[PBEsol] (11-20)-oriented MgScIr2Ga2 surface (space group P-3m1), 4.3 Å thin film: work function = 4.19 eV
[PET-OMat-S (machine-learned potential)] LaPd4Ge2 (space group P4_2/mnm): formation energy = -0.75 eV/atom
[PBEsol] (100)-oriented Ti2ZnAl3 surface (space group Cmmm), 5.8 Å thin film: density of states within about 0.2 eV of the Fermi level = 0.809 states/eV per atom
[HISS] Hf4Ru5Sn (space group P4/mmm), (101) surface, 9.5 Å film: density of states within about 0.2 eV of the Fermi level = 0.231 states/eV per atom
[PET-OMat-S (machine-learned potential)] InSe (space group Pmmn), Pb_In center (6-fold site), site fraction 1/12: substitution energy = -0.11 eV
[HSE06] (110)-oriented NbPd3Zn2 surface (space group P4/mmm), 6.0 Å thin film: calculated band gap = 0.00 eV
[HSE06] BaCaZnBi2 (space group Cmc2_1), Ge_Bi center (8-fold site), site fraction 1/12: substitution energy = 1.05 eV
[rVV10] Pd5BiSe2 (space group I4/mmm): lowest optical phonon at the zone centre (negative if imaginary) = 58.22 cm⁻¹